Computed values

With LAK on r2SCAN geometries, we obtain for a Zn atom (bonded to 4 O; 3.77 Å from the defect) at an O vacancy holding two H (charge +2; as one H on metal and a hydroxyl; the missing O was bonded to 2 In and 1 Ga; nearest metals Ga at 1.7 Å, In at 2.0 Å, In at 2.4 Å, Ga at 3.3 Å and Zn at 3.8 Å) in low-density amorphous InGaZnO4 (4.75 g/cm³) (remark: such values missed their lab check; a learned potential made the glass) a quadrupole coupling C_Q of ⁶⁷Zn of -26.7 MHz.